r2SCAN+rVV10 predicts that TiO$_{2}$:Al,Ta (α-PbO$_{2}$ type, 1 Al_Ti + 1 Ta_Ti per 8 f.u.) (most stable arrangement identified, P1 cell fully relaxed at 0 GPa) (remark: not checked against measurements; the α-PbO2-type cell's phonons weren't tested) has a length of the shortest cell axis of 4.541 Å, an intermediate lattice parameter of 4.881 Å, a longest unit-cell edge of 5.485 Å, a volume per formula unit of 30.39 Å^3 and a maximum deviation of the atoms from their ideal crystallographic positions of 0.13 Å. r2SCAN+rVV10 predicts that α-PbO2-type TiO2 with 1 Lu for Ti and 1 Ta for Ti in 8 formula units (lowest arrangement found, stress-free, space group C2) (remark: not checked against measurements; functionals give different forms of the α-PbO2-type cell; the α-PbO2-type cell's phonons weren't tested) has a length of the shortest cell axis of 4.636 Å, an intermediate lattice parameter of 4.962 Å, a longest unit-cell edge of 5.549 Å, a volume per formula unit of 31.91 Å^3 and a maximum deviation of the atoms from their ideal crystallographic positions of 0.28 Å. r2SCAN+rVV10 gives anatase-phase TiO$_{2}$ with 2 Al substituted for Ti and 1 O atom removed in a cell of 24 formula units (most stable of the configurations tested, unstressed P2/m structure) (remark: not checked against measurements) a length of the shortest cell axis of 3.741 Å, an intermediate lattice parameter of 3.800 Å, a longest unit-cell edge of 9.575 Å, a volume per formula unit of 34.03 Å^3 and a maximum deviation of the atoms from their ideal crystallographic positions of 1.22 Å. r2SCAN+rVV10 gives brookite TiO$_{2}$ with 2 Bi substituting for Ti and 1 O vacancy per 8 formula units (most stable arrangement identified, P1 cell fully relaxed at 0 GPa) (remark: not checked against measurements; the brookite cell is partly reconstructed; the brookite cell's phonons weren't tested) a length of the shortest cell axis of 5.196 Å, an intermediate lattice parameter of 5.527 Å, a longest unit-cell edge of 9.903 Å, a volume per formula unit of 35.17 Å^3 and a maximum deviation of the atoms from their ideal crystallographic positions of 1.18 Å. r2SCAN+rVV10 predicts that anatase TiO2 with 2 B for Ti and 1 O vacancy in 16 formula units (lowest arrangement found, stress-free, space group P-1) (remark: not checked against measurements) has a length of the shortest cell axis of 3.762 Å, an intermediate lattice parameter of 3.798 Å, a longest unit-cell edge of 9.621 Å, a volume per formula unit of 34.36 Å^3 and a maximum deviation of the atoms from their ideal crystallographic positions of 1.20 Å. r2SCAN+rVV10 predicts that brookite TiO2 with 2 Hf for Ti in 8 formula units (one quasi-random cell, stress-free, space group Pc) (remark: not checked against measurements; the brookite cell's phonons weren't tested) has a length of the shortest cell axis of 5.220 Å, an intermediate lattice parameter of 5.523 Å, a longest unit-cell edge of 9.343 Å, a volume per formula unit of 33.67 Å^3 and a maximum deviation of the atoms from their ideal crystallographic positions of 0.14 Å. r2SCAN+rVV10 gives anatase TiO2 with 2 Sb for Ti and 2 N for O in 8 formula units (lowest arrangement found, stress-free, space group Pmm2) (remark: not checked against measurements) a length of the shortest cell axis of 3.783 Å, an intermediate lattice parameter of 3.816 Å, a longest unit-cell edge of 9.882 Å, a volume per formula unit of 35.66 Å^3 and a maximum deviation of the atoms from their ideal crystallographic positions of 0.17 Å. r2SCAN+rVV10 predicts that α-PbO2-type TiO2 with 4 Ta for Ti and 1 Ti vacancy in 12 formula units (most stable arrangement identified, P1 cell fully relaxed at 0 GPa) (remark: not checked against measurements; the α-PbO2-type cell's phonons weren't tested) has a length of the shortest cell axis of 4.608 Å, an intermediate lattice parameter of 4.958 Å, a longest unit-cell edge of 5.584 Å, a volume per formula unit of 31.90 Å^3 and a maximum deviation of the atoms from their ideal crystallographic positions of 0.25 Å. r2SCAN+rVV10 gives α-PbO$_{2}$-like TiO$_{2}$ with Zr occupying 1 of the Ti sites in 16 formula units (C2, zero stress) (remark: not checked against measurements; the α-PbO2-type cell's phonons weren't tested) a length of the shortest cell axis of 4.567 Å, an intermediate lattice parameter of 4.904 Å, a longest unit-cell edge of 5.509 Å, a volume per formula unit of 30.85 Å^3 and a maximum deviation of the atoms from their ideal crystallographic positions of 0.18 Å. r2SCAN+rVV10 gives anatase TiO2 with 1 Ba for Ti and 2 interstitial H in 8 formula units (lowest arrangement found, stress-free, space group Cm) (remark: not checked against measurements) a length of the shortest cell axis of 3.797 Å, an intermediate lattice parameter of 3.804 Å, a longest unit-cell edge of 10.659 Å, a volume per formula unit of 38.36 Å^3 and a maximum deviation of the atoms from their ideal crystallographic positions of 1.11 Å. r2SCAN+rVV10 gives brookite TiO2 with 1 Al for Ti and 1 V for Ti in 16 formula units (most stable arrangement identified, P1 cell fully relaxed at 0 GPa) (remark: not checked against measurements; the brookite cell's phonons weren't tested) a length of the shortest cell axis of 5.104 Å, an intermediate lattice parameter of 5.425 Å, a longest unit-cell edge of 9.127 Å, a volume per formula unit of 31.59 Å^3 and a maximum deviation of the atoms from their ideal crystallographic positions of 0.20 Å. r2SCAN+rVV10 gives 4H hexagonal BaTiO3 (stress-free, space group P21) (remark: not checked against measurements; the 4H hexagonal cell's phonons weren't tested) a length of the shortest cell axis of 5.738 Å, an intermediate lattice parameter of 5.760 Å, a longest unit-cell edge of 9.454 Å, a volume per formula unit of 67.60 Å^3 and a maximum deviation of the atoms from their ideal crystallographic positions of 0.13 Å. r2SCAN+rVV10 gives anatase TiO$_{2}$:P,N (2 P replacing Ti, 2 N replacing O, 8-formula-unit cell) (most stable arrangement identified, P21 cell fully relaxed at 0 GPa) (remark: not checked against measurements) a length of the shortest cell axis of 3.721 Å, an intermediate lattice parameter of 3.721 Å, a longest unit-cell edge of 9.881 Å, a volume per formula unit of 33.98 Å^3 and a maximum deviation of the atoms from their ideal crystallographic positions of 1.00 Å. r2SCAN+rVV10 gives scandium- and tantalum-doped TiO$_{2}$ anatase (1 Sc and 1 Ta in place of titanium in 16 formula units) (lowest-energy ordering found, stress-free Pmm2 structure) (remark: not checked against measurements) a length of the shortest cell axis of 3.791 Å, an intermediate lattice parameter of 3.797 Å, a longest unit-cell edge of 9.615 Å, a volume per formula unit of 34.60 Å^3 and a maximum deviation of the atoms from their ideal crystallographic positions of 0.15 Å. r2SCAN+rVV10 predicts that α-PbO2-type TiO2 with 7 Sn for Ti in 8 formula units (one quasi-random cell, stress-free, space group C2) (remark: not checked against measurements; the α-PbO2-type cell's phonons weren't tested) has a length of the shortest cell axis of 4.703 Å, an intermediate lattice parameter of 5.182 Å, a longest unit-cell edge of 5.708 Å, a volume per formula unit of 34.78 Å^3 and a maximum deviation of the atoms from their ideal crystallographic positions of 0.12 Å. r2SCAN+rVV10 gives an α-PbO$_{2}$-type (TiO$_{2}$)_8 cell with 2 × La_Ti and 1 × V_O (most stable arrangement identified, P1 cell fully relaxed at 0 GPa) (remark: not checked against measurements; the α-PbO2-type cell is probably only metastable; the α-PbO2-type cell is partly reconstructed; the α-PbO2-type cell's phonons weren't tested) a length of the shortest cell axis of 4.765 Å, an intermediate lattice parameter of 5.210 Å, a longest unit-cell edge of 5.609 Å, a volume per formula unit of 34.67 Å^3 and a maximum deviation of the atoms from their ideal crystallographic positions of 1.04 Å. r2SCAN+rVV10 gives α-PbO2-type SnO2 (stress-free, space group Pbcn) (remark: not checked against measurements; the α-PbO2-type cell's phonons weren't tested) a length of the shortest cell axis of 4.722 Å, an intermediate lattice parameter of 5.230 Å, a longest unit-cell edge of 5.732 Å, a volume per formula unit of 35.39 Å^3 and a maximum deviation of the atoms from their ideal crystallographic positions of 0.08 Å. r2SCAN+rVV10 predicts that gallium- and tungsten-doped TiO$_{2}$ anatase (2 Ga and 1 W in place of titanium in 8 formula units) (most stable of the configurations tested, unstressed, monoclinic Cm) (remark: not checked against measurements) has a length of the shortest cell axis of 3.765 Å, an intermediate lattice parameter of 3.779 Å, a longest unit-cell edge of 9.632 Å, a volume per formula unit of 34.26 Å^3 and a maximum deviation of the atoms from their ideal crystallographic positions of 0.09 Å. r2SCAN+rVV10 predicts that TiO$_{2}$:Al,Mo (α-PbO$_{2}$ type, 2 Al_Ti + 1 Mo_Ti per 8 f.u.) (most stable arrangement identified, C2 cell fully relaxed at 0 GPa) (remark: not checked against measurements; the α-PbO2-type cell's phonons weren't tested) has a length of the shortest cell axis of 4.507 Å, an intermediate lattice parameter of 4.838 Å, a longest unit-cell edge of 5.468 Å, a volume per formula unit of 29.81 Å^3 and a maximum deviation of the atoms from their ideal crystallographic positions of 0.25 Å. r2SCAN+rVV10 predicts that anatase TiO2 with 2 La for Ti and 1 Mo for Ti in 8 formula units (lowest arrangement found, stress-free, space group P1) (remark: not checked against measurements; the anatase cell is probably only metastable; the anatase cell is partly reconstructed) has a length of the shortest cell axis of 3.793 Å, an intermediate lattice parameter of 3.911 Å, a longest unit-cell edge of 10.855 Å, a volume per formula unit of 39.53 Å^3 and a maximum deviation of the atoms from their ideal crystallographic positions of 1.34 Å. r2SCAN+rVV10 gives brookite TiO$_{2}$ with 1 Pb substituting for Ti and 1 O vacancy per 8 formula units (most stable arrangement identified, P1 cell fully relaxed at 0 GPa) (remark: not checked against measurements; the brookite cell is partly reconstructed; the brookite cell's phonons weren't tested) a length of the shortest cell axis of 5.145 Å, an intermediate lattice parameter of 5.523 Å, a longest unit-cell edge of 9.484 Å, a volume per formula unit of 33.52 Å^3 and a maximum deviation of the atoms from their ideal crystallographic positions of 0.76 Å. r2SCAN+rVV10 predicts that anatase TiO$_{2}$:Al,Cl (1 Al replacing Ti, 1 Cl replacing O, 8-formula-unit cell) (most stable arrangement identified, P1 cell fully relaxed at 0 GPa) (remark: not checked against measurements) has a length of the shortest cell axis of 3.742 Å, an intermediate lattice parameter of 3.907 Å, a longest unit-cell edge of 9.462 Å, a volume per formula unit of 34.58 Å^3 and a maximum deviation of the atoms from their ideal crystallographic positions of 0.62 Å. r2SCAN+rVV10 gives the 16-formula-unit anatase TiO$_{2}$ supercell with 1 Ge substituted for Ti (unstressed P-4m2 structure) (remark: not checked against measurements) a length of the shortest cell axis of 3.766 Å, an intermediate lattice parameter of 3.766 Å, a longest unit-cell edge of 9.533 Å, a volume per formula unit of 33.80 Å^3 and a maximum deviation of the atoms from their ideal crystallographic positions of 0.09 Å. r2SCAN+rVV10 predicts that wurtzite MgO with 6 Be for Mg in 16 formula units (single stress-free SQS cell, P1) (remark: not checked against measurements; the wurtzite cell's phonons weren't tested) has a length of the shortest cell axis of 3.058 Å, an intermediate lattice parameter of 3.148 Å, a longest unit-cell edge of 4.651 Å, a volume per formula unit of 19.51 Å^3 and a maximum deviation of the atoms from their ideal crystallographic positions of 1.39 Å.